cubic perovskite BaRuO3 [Pm-3m] was studied in phonons alone in PBEsol, with the spins held in order, at 300 K, where its ρ$_{ph}$(300 K) equals 28.73 micro-ohm cm and its electron mean free path due to electron-phonon scattering at 300 K equals 4.6 nm. Experiment gives BaRuO3 (perovskite) a resistivity of 1800 μΩ cm (300 K).
Within phonons alone in r2SCAN, at 300 K, Ti$_3$B$_4$N [R$\bar{3}$m] (spin-orbit: if heavy) is found to have a ρ$_{ph}$(300 K) of 21.59 micro-ohm cm and a r2SCAN electron mean free path at 300 K, including any spin-orbit correction of 6.5 nm.
Within phonons alone in r2SCAN, at 300 K, Y$_3$S$_4$ [I4/mmm] (spin-orbit: if heavy) is found to have a ρ$_{ph}$(300 K) of 29.16 micro-ohm cm and a r2SCAN electron mean free path at 300 K, including any spin-orbit correction of 9.3 nm.
Zr$_4$Mo$_3$Tc$_5$ [P$\bar{6}$m2] (spin-orbit: if heavy) was studied in phonons alone in r2SCAN, at 300 K, where its ρ$_{ph}$(300 K) equals 206.45 micro-ohm cm and its 300 K mean free path of conduction electrons equals 1.0 nm.
Within phonons alone in PBEsol, with the spins held in order, at 300 K, Fe$_3$Rh [Pm$\bar{3}$n] is found to have a ρ$_{ph}$(300 K) of 22.47 micro-ohm cm and an electron mean free path due to electron-phonon scattering at 300 K of 7.8 nm.
Sc5Si2S3 [C2/m] (spin-orbit: if heavy) was studied in phonons alone in r2SCAN, at 300 K, where its ρ$_{ph}$(300 K) equals 19.23 micro-ohm cm and its r2SCAN electron mean free path at 300 K, including any spin-orbit correction equals 14.5 nm.
MoP [P$\bar{6}$m2] (spin-orbit: if heavy) was studied in phonons alone in r2SCAN, at 300 K, where its ρ$_{ph}$(300 K) equals 11.12 micro-ohm cm and its r2SCAN electron mean free path at 300 K, including any spin-orbit correction equals 10.7 nm.
Sr9HO8 [I4/mmm] (spin-orbit: if heavy) was studied in phonons alone in r2SCAN, at 300 K, where its ρ$_{ph}$(300 K) equals 63.57 micro-ohm cm and its r2SCAN electron mean free path at 300 K, including any spin-orbit correction equals 7.8 nm.
Within phonons alone in PBEsol, with the spins held in order, at 300 K, Cr$_5$PoTe$_4$ [I4/m] is found to have a ρ$_{ph}$(300 K) of 24.76 micro-ohm cm.
ZrBe$_4$C$_3$ [R$\bar{3}$m] (spin-orbit: if heavy) was studied in phonons alone in r2SCAN, at 300 K, where its ρ$_{ph}$(300 K) equals 31.70 micro-ohm cm and its r2SCAN electron mean free path at 300 K, including any spin-orbit correction equals 17.3 nm.
Within phonons alone in r2SCAN, at 300 K, NaSc2B2O2 [R-3m] (spin-orbit: if heavy) is found to have a ρ$_{ph}$(300 K) of 109.90 micro-ohm cm and a r2SCAN electron mean free path at 300 K, including any spin-orbit correction of 3.5 nm.
Within phonons alone in PBEsol, with the spins held in order, at 300 K, Fe$_5$Co$_4$Al [P4/m] is found to have a ρ$_{ph}$(300 K) of 4.77 micro-ohm cm and an electron mean free path due to electron-phonon scattering at 300 K of 33.0 nm.
Within phonons alone in PBEsol, with the spins held in order, at 300 K, Fe$_2$Co [I4/mmm] is found to have a ρ$_{ph}$(300 K) of 2.25 micro-ohm cm and an electron mean free path due to electron-phonon scattering at 300 K of 66.9 nm.
Within phonons alone in r2SCAN, at 300 K, Ti$_3$BeB$_5$ [Amm2] (spin-orbit: if heavy) is found to have a ρ$_{ph}$(300 K) of 9.20 micro-ohm cm and a r2SCAN electron mean free path at 300 K, including any spin-orbit correction of 16.5 nm.
HfAu$_2$ [P6$_2$22] (spin-orbit: if heavy) was studied in the Boltzmann equation for a metal (on r2SCAN's electron-phonon coupling, with PBEsol's spin-orbit correction), where its ρ$_{ph}$(300 K) equals 21.16 micro-ohm cm, its phonon-limited resistivity at 300 K along the most conductive direction (r2SCAN, with any spin-orbit correction) equals 15.45 micro-ohm cm, its ratio of worst-direction to best-direction resistivity in r2SCAN, after any SOC correction equals 1.68, its 300 K mean free path of conduction electrons equals 20.9 nm, its electron Drude lifetime τ$_D$ at T = 300 K from r2SCAN, with spin–orbit correction if any equals 33.5 fs and its electrical resistivity of a square nanowire 8 nm wide at 300 K (r2SCAN, with any SOC correction) equals 37.3 micro-ohm cm.
Sr$_2$Mg$_2$Cu$_3$Zn$_{12}$ [R$\bar{3}$m] (spin-orbit: if heavy) was studied in phonons alone in r2SCAN, at 300 K, where its ρ$_{ph}$(300 K) equals 17.29 micro-ohm cm and its r2SCAN electron mean free path at 300 K, including any spin-orbit correction equals 9.5 nm.
ScZr$_3$CN$_3$ [Pm$\bar{3}$m] (spin-orbit: if heavy) was studied in phonons alone in r2SCAN, at 300 K, where its ρ$_{ph}$(300 K) equals 12.96 micro-ohm cm and its r2SCAN electron mean free path at 300 K, including any spin-orbit correction equals 9.4 nm.
Within the Boltzmann equation for a metal (on r2SCAN's electron-phonon coupling, with PBEsol's spin-orbit correction), Zr$_4$Mo$_3$Re$_5$ [P$\bar{6}$m2] (spin-orbit: if heavy) is found to have a ρ$_{ph}$(300 K) of 81.11 micro-ohm cm, a phonon-limited resistivity at 300 K along the most conductive direction (r2SCAN, with any spin-orbit correction) of 81.02 micro-ohm cm, a ratio of worst-direction to best-direction resistivity in r2SCAN, after any SOC correction of 1.00, a 300 K mean free path of conduction electrons of 2.2 nm, an electron Drude lifetime τ$_D$ at T = 300 K from r2SCAN, with spin–orbit correction if any of 6.3 fs and an electrical resistivity of a square nanowire 8 nm wide at 300 K (r2SCAN, with any SOC correction) of 97.9 micro-ohm cm.
Within phonons alone in r2SCAN, at 300 K, Mg$_2$Ti$_3$AlB$_{12}$ [P6/mmm] (spin-orbit: if heavy) is found to have a ρ$_{ph}$(300 K) of 8.59 micro-ohm cm and a r2SCAN electron mean free path at 300 K, including any spin-orbit correction of 32.2 nm.
Within phonons alone in r2SCAN, at 300 K, NaCaB$_4$C$_4$ [I422] (spin-orbit: if heavy) is found to have a ρ$_{ph}$(300 K) of 23.03 micro-ohm cm and a r2SCAN electron mean free path at 300 K, including any spin-orbit correction of 9.2 nm.
TiFe3Co8Al4 [Pm-3m] was studied in phonons alone in PBEsol, with the spins held in order, at 300 K, where its ρ$_{ph}$(300 K) equals 15.54 micro-ohm cm.
Ni$_6$Zn [R$\bar{3}$] was studied in phonons alone in PBEsol, with the spins held in order, at 300 K, where its ρ$_{ph}$(300 K) equals 3.89 micro-ohm cm and its electron mean free path due to electron-phonon scattering at 300 K equals 43.6 nm.
AlB2 [P6/mmm] (spin-orbit: if heavy) was studied in phonons alone in r2SCAN, at 300 K, where its ρ$_{ph}$(300 K) equals 3.96 micro-ohm cm and its r2SCAN electron mean free path at 300 K, including any spin-orbit correction equals 27.3 nm.
LiTi$_3$N$_4$ [Cmmm] (spin-orbit: if heavy) was studied in phonons alone in r2SCAN, at 300 K, where its ρ$_{ph}$(300 K) equals 21.43 micro-ohm cm and its r2SCAN electron mean free path at 300 K, including any spin-orbit correction equals 7.4 nm.
Within phonons alone in PBEsol, with the spins held in order, at 300 K, Fe2Co2NiAl [P-3m1] is found to have a ρ$_{ph}$(300 K) of 6.33 micro-ohm cm and an electron mean free path due to electron-phonon scattering at 300 K of 21.6 nm.
TaRe2Al [Fm-3m] (spin-orbit: if heavy) was studied in the Boltzmann equation for a metal (on r2SCAN's electron-phonon coupling, with PBEsol's spin-orbit correction), where its ρ$_{ph}$(300 K) equals 15.60 micro-ohm cm, its phonon-limited resistivity at 300 K along the most conductive direction (r2SCAN, with any spin-orbit correction) equals 15.60 micro-ohm cm, its ratio of worst-direction to best-direction resistivity in r2SCAN, after any SOC correction equals 1.00, its r2SCAN electron mean free path at 300 K, including any spin-orbit correction equals 5.2 nm, its electron Drude lifetime τ$_D$ at T = 300 K from r2SCAN, with spin–orbit correction if any equals 9.6 fs and its electrical resistivity of a square nanowire 8 nm wide at 300 K (r2SCAN, with any SOC correction) equals 25.3 micro-ohm cm.
Within phonons alone in PBEsol, with the spins held in order, at 300 K, TiNbMn$_2$Co$_4$ [P4/mmm] is found to have a ρ$_{ph}$(300 K) of 17.24 micro-ohm cm and an electron mean free path due to electron-phonon scattering at 300 K of 14.2 nm.
Within phonons alone in PBEsol, with the spins held in order, at 300 K, L10 NiPt [P4/mmm] is found to have a ρ$_{ph}$(300 K) of 4.42 micro-ohm cm and an electron mean free path due to electron-phonon scattering at 300 K of 24.4 nm.
Within the Boltzmann equation for a metal (on r2SCAN's electron-phonon coupling, with PBEsol's spin-orbit correction), ScIrSb [F$\bar{4}$3m] (spin-orbit: if heavy) is found to have a ρ$_{ph}$(300 K) of 34.86 micro-ohm cm, a phonon-limited resistivity at 300 K along the most conductive direction (r2SCAN, with any spin-orbit correction) of 34.86 micro-ohm cm, a ratio of worst-direction to best-direction resistivity in r2SCAN, after any SOC correction of 1.00, a r2SCAN electron mean free path at 300 K, including any spin-orbit correction of 3.9 nm, an electron Drude lifetime τ$_D$ at T = 300 K from r2SCAN, with spin–orbit correction if any of 8.3 fs and an electrical resistivity of a square nanowire 8 nm wide at 300 K (r2SCAN, with any SOC correction) of 49.4 micro-ohm cm.
Y$_2$Fe$_{15}$Ga$_2$ [R$\bar{3}$m] was studied in phonons alone in PBEsol, with the spins held in order, at 300 K (remark: relaxed again to a volume 10% smaller than its try's), where its ρ$_{ph}$(300 K) equals 68.25 micro-ohm cm and its electron mean free path due to electron-phonon scattering at 300 K equals 2.9 nm.
NaPdAl$_4$As$_2$ [R$\bar{3}$m] (spin-orbit: if heavy) was studied in phonons alone in r2SCAN, at 300 K, where its ρ$_{ph}$(300 K) equals 22.73 micro-ohm cm and its r2SCAN electron mean free path at 300 K, including any spin-orbit correction equals 19.5 nm.
MnFeCo$_4$GaSi [P4/mmm] was studied in phonons alone in PBEsol, with the spins held in order, at 300 K, where its ρ$_{ph}$(300 K) equals 10.94 micro-ohm cm and its electron mean free path due to electron-phonon scattering at 300 K equals 16.5 nm.